{"compound": "TiCoNi2Al2", "space_group": "Amm2", "method": "DFT-PBEsol", "DOS near EF (about ±0.2 eV) [states/eV per atom]": 0.728}
{"compound": "AlCrNbC", "space_group": "P6₃mc, hexagonal", "method": "DFT (LDA)", "DOS near EF (about ±0.2 eV) [states/eV per atom]": 0.565}
{"compound": "ZrHfRu₄Si₄", "space_group": "P4/mmm, tetragonal", "method": "DFT-r2SCAN", "DOS near EF (about ±0.2 eV) [states/eV per atom]": 0.351}
{"compound": "Cd₂AgAu", "space_group": "Fm-3m, cubic", "method": "LAK", "DOS near EF (about ±0.2 eV) [states/eV per atom]": 0.245, "mean magnitude of the group velocity on the Fermi surface [10⁵ m/s]": 14.85}
{"compound": "Al₅Rh", "space_group": "Amm2, orthorhombic", "method": "DFT-PBEsol", "DOS near EF (about ±0.2 eV) [states/eV per atom]": 0.405}
{"compound": "B1 lanthanum monophosphide", "system": "+2.4% shear strain between [110] and [001]", "method": "DFT-PBEsol", "remark": "doubtful", "DOS near EF (about ±0.2 eV) [states/eV per atom]": 0.117}
{"compound": "MoCrN₂", "space_group": "P6₃/mmc, hexagonal", "system": "+1.2% biaxial strain in the (0001) plane", "method": "optB88-vdW", "DOS near EF (about ±0.2 eV) [states/eV per atom]": 0.689, "E_strain [meV/atom]": 4.589, "average in-plane stress (tensile positive) [GPa]": 7.303}
{"compound": "Sr", "space_group": "Im-3m", "system": "-0.8% biaxial strain in the (001) plane", "method": "DFT-PBEsol", "DOS near EF (about ±0.2 eV) [states/eV per atom]": 1.123, "E_strain [meV/atom]": 0.114, "average in-plane stress (tensile positive) [GPa]": -0.048}
{"compound": "GeVCSn", "space_group": "P3m1, trigonal", "method": "DFT (LDA)", "DOS near EF (about ±0.2 eV) [states/eV per atom]": 0.924, "mean magnitude of the group velocity on the Fermi surface [10⁵ m/s]": 1.899, "spin polarization ratio near the Fermi energy [%]": -28.21, "highest spin moment of any atom [μB]": 0.432}
{"compound": "Sr2CuO3", "space_group": "Immm", "system": "+1.5% uniaxial strain along [010], other dimensions held", "method": "DFT-PBEsol", "DOS near EF (about ±0.2 eV) [states/eV per atom]": 0.118, "E_strain [meV/atom]": 2.189, "uniaxial stress (tension positive) [GPa]": 3.195}
{"compound": "HfZrN2", "space_group": "Pmmn", "method": "DFT-PBE", "DOS near EF (about ±0.2 eV) [states/eV per atom]": 0.241}
{"compound": "TiWSi₂", "space_group": "R-3m, rhombohedral", "method": "DFT (LDA)", "DOS near EF (about ±0.2 eV) [states/eV per atom]": 0.582, "mean magnitude of the group velocity on the Fermi surface [10⁵ m/s]": 3.999}
{"compound": "ZrSnSe4", "space_group": "Cmmm", "system": "at 1.5 GPa", "method": "rev-vdW-DF2", "DOS near EF (about ±0.2 eV) [states/eV per atom]": 0.257}
{"compound": "Mn2CoPd", "space_group": "P4/mmm", "method": "TPSS", "DOS near EF (about ±0.2 eV) [states/eV per atom]": 0.486, "mean magnitude of the group velocity on the Fermi surface [10⁵ m/s]": 3.608, "spin polarization ratio near the Fermi energy [%]": 59.74, "highest spin moment of any atom [μB]": 3.489}
{"compound": "FeVS₂F₂", "space_group": "Pmm2, orthorhombic", "method": "rev-vdW-DF2", "DOS near EF (about ±0.2 eV) [states/eV per atom]": 0.789, "spin polarization ratio near the Fermi energy [%]": -9.23, "highest spin moment of any atom [μB]": 2.213}
{"compound": "NbTiCa₂O₆", "space_group": "P4/mmm, tetragonal", "method": "DFT-r2SCAN", "DOS near EF (about ±0.2 eV) [states/eV per atom]": 0.199}